{"compound": "slab model of the orthorhombic Pca21 Hf0.5Zr0.5O2 (011) surface (free-standing, 7 cation layers)", "system": "Ps along c, interleaved Hf and Zr atomic layers, nothing adsorbed", "method": "r2SCAN+rVV10", "remark": "not checked against measurements", "energy of the crystal that it was cut from relative to the bulk monoclinic (P21/c) phase [meV per cation]": 38.7}
{"compound": "slab model of the orthorhombic Pca21 ZrO2 (101) surface (free-standing, 8 cation layers)", "system": "polar axis [001], clean surfaces, cell relaxed in plane, unrelaxed areas, surfaces named by the polarization before relaxation", "method": "LDA on r2SCAN+rVV10 geometries", "remark": "not checked against measurements", "energy of the crystal that it was cut from relative to the bulk monoclinic (P21/c) phase [meV per cation]": 40.1}
{"compound": "slab model of the orthorhombic Pca21 HfO2 (011) surface (free-standing, 8 cation layers)", "system": "polar axis along c, 5 H2O adsorbed on each surface per 37 Å² cell", "method": "r2SCAN+rVV10", "remark": "not checked against measurements", "energy of the crystal that it was cut from relative to the bulk monoclinic (P21/c) phase [meV per cation]": 44.8}